r2SCAN+rVV10 gives hydroxylated bixbyite Y2O3(111), with 3.1 bridging OH per nm², after adsorbing 2.1 HCl per nm² (1.94 nm² cell) (remark: a rebuilt layer, which a real surface needn't reach; from a provisional projection) an arithmetic mean of the Cl-Y ICOHP over added Cl atoms bonded to 3 Y of -2.02 eV and an average covalent bond order ICOBI between Cl and Y for newly added Cl bonded to 3 Y of 0.29.